- a-Si3N4 surface bearing 4.3 NH2 groups and 4.3 NH groups per nm², reaction Ru(C6H6)(chd) → Ru(C6H6)* + chd (Ru(C6H6)(chd) = (benzene)(1,3-cyclohexadiene)ruthenium) at a full inhibitor layer of acetic acid (bound by AcOH + NH2* → C2H3O2* + NH3; 4.3 per nm²), at a gas pressure of 10 Pa, in a 1.16 nm² simulation cell: transition-state theory on HSE06-D3(BJ)//r2SCAN+rVV10 (remark: not checked against measurements; from a constrained structure, not a true saddle; its edge-sharing tetrahedra may be unusually reactive; one patch of a glass that a learned potential made; the constraint may raise the top; the slab has a lower form; the true top may be higher; with estimated vibrations) log10 k_fwd (k_fwd in s⁻¹, adsorbed reactant) at 250 °C -23.9